Task: estimate the DD-RSH-CAM result for a Sc substitutional on Zr in orthorhombic PbZrO₃ (remark: this charge state isn't settled).
Answer: distance from the Sc atom to its nearest neighbour, O (charge +3) 2.03 Å, displacement of the Sc atom from the lattice site (charge +3) 0.07 Å, distance from the Sc atom to its nearest neighbour, O (charge -1) 2.02 Å and displacement of the Sc atom from the lattice site (charge -1) 0.03 Å

Task: estimate the HSE result for a Sc substitutional on Ti in rhombohedral BaTiO₃.
Answer: distance from the Sc atom to its nearest neighbour, O (charge +1) 2.02 Å, displacement of the Sc atom from the lattice site (charge +1) 0.25 Å, distance from the Sc atom to its nearest neighbour, O (charge -1) 2.07 Å and displacement of the Sc atom from the lattice site (charge -1) 0.12 Å

Task: estimate the r²SCAN result for a Sc substitutional on Y in trigonal YOF (remark: this charge state isn't settled).
Answer: distance from the Sc atom to its nearest neighbour, O (charge +3) 2.06 Å, displacement of the Sc atom from the lattice site (charge +3) 0.50 Å, distance from the Sc atom to its nearest neighbour, O (charge +2) 2.05 Å, displacement of the Sc atom from the lattice site (charge +2) 0.40 Å, distance from the Sc atom to its nearest neighbour, O (charge +1) 2.08 Å and displacement of the Sc atom from the lattice site (charge +1) 0.17 Å